Calculated properties

Ca2Ni2Ge (space group C2/c); PBEsol; bulk modulus 68 GPa